{"compound": "gas-phase ion-pair formation e⁻ + 4-NCC6H4NH2 → C6H6N⁺ (SMILES Nc1cc[c]cc1) + CN⁻ + e⁻", "system": "parent molecule: 4-aminobenzonitrile", "method": "PBE0-D3(BJ)//ωB97X-D3(BJ)", "remark": "not checked against measurements", "0 K thermochemical threshold energy [eV]": 9.69}
{"compound": "gas-phase dissociative electron attachment e⁻ + Si(OMe)2 → Si(OMe)⁻ + OCH3", "method": "r2SCAN-D4//ωB97X-D3(BJ)", "remark": "not checked against measurements", "0 K thermochemical threshold energy [eV]": 3.89}
{"compound": "electron-induced loss of a singly charged hydrogen cation from gas-phase Mo(O)H leaving neutral MoO and 2 free electrons", "method": "B2GP-PLYP-D3(BJ)//ωB97X-D3(BJ)", "remark": "not checked against measurements", "0 K thermochemical threshold energy [eV]": 16.51}
{"compound": "the gas-phase dissociative electron attachment e⁻ + SiH2F2 → SiH2F + F⁻", "method": "r2SCAN-D4//ωB97X-D3(BJ)", "remark": "not checked against measurements", "0 K thermochemical threshold energy [eV]": 3.36}
{"compound": "gas-phase DEA reaction ZrCl2 + e⁻ → ZrCl⁻ + Cl", "method": "CCSD(T)//ωB97X-D3(BJ)", "remark": "not checked against measurements", "0 K thermochemical threshold energy [eV]": 4.15}
{"compound": "gas-phase DEA reaction GeH3F + e⁻ → GeH3⁻ + F", "method": "PBE0-D3(BJ)//ωB97X-D3(BJ)", "remark": "not checked against measurements", "0 K thermochemical threshold energy [eV]": 3.62}
{"compound": "the gas-phase dissociative ionization e⁻ + Hdmpd → CH3C(CH)CH3 + CH3CCH2⁺ + 2 e⁻", "system": "parent molecule: 2,4-dimethyl-1,3-pentadiene", "method": "r2SCAN-D4//ωB97X-D3(BJ)", "0 K thermochemical threshold energy [eV]": 11.88}
{"compound": "gas-phase dissociative ionization e⁻ + Ta(NtBu)(NH2) → Ta(NtBu)⁺ + NH2 + 2 e⁻", "method": "r2SCAN-D4//ωB97X-D3(BJ)", "remark": "not checked against measurements; a ground state's spin is unsure", "0 K thermochemical threshold energy [eV]": 10.80}